formula & space group & system & theory & result \\
\hline
tetragonal Mg$_2$LaPd$_2$ & I4/mmm & Gd$_{La}$, 1/5 substitution & r2SCAN meta-GGA & density of states within about 0.4 eV of the Fermi energy 0.487 states/eV per atom; near-E$_F$ spin polarization 1.26 %; net spin magnetization integrated over the cell 7.258 μB; highest spin moment of any atom 7.125 μB \\
bcc W & - & Ta$_{W}$, 1/32 substitution & AM05 & density of states within about 0.4 eV of the Fermi energy 0.492 states/eV per atom \\